Calculated properties

## antipolar orthorhombic (Pbca) Hf0.75Zr0.25O2 with Ti on 6.25% of the cation sites, stress-free, one quasi-random Hf23Zr7Ti2O64 cell
HSE06 on r2SCAN+rVV10 geometries results
remark: not checked against measurements
calculated energy gap (counting any defect levels): 4.67 eV